Calculated properties

With r2SCAN, we obtain for cesium copper gold oxide (Cs<sub>2</sub>CuAuO<sub>4</sub>) (space group Amm2) a lowest optical phonon at the zone centre (negative if imaginary) of 46.44 cm⁻¹.

With PBEsol, we obtain for CsBrF<sub>2</sub> (space group Pnnm) a formation energy of -1.86 eV per atom.

With AM05, we obtain for gold aluminum oxide (AuAlO<sub>2</sub>) (space group Pna2<sub>1</sub>) (remark: doubtful: it relaxed to a cell whose proportions differ from the given one's by over 8%) a volume of 13.4 Å³ per atom.

With SevenNet-l3i5 (machine-learned potential), we obtain for potassium thallium indium iodide (K<sub>3</sub>Tl<sub>2</sub>InI<sub>6</sub>) (space group Cm) a transverse speed of sound in a polycrystal of 1.016 km/s and an elastic Debye temperature of 95.22 K.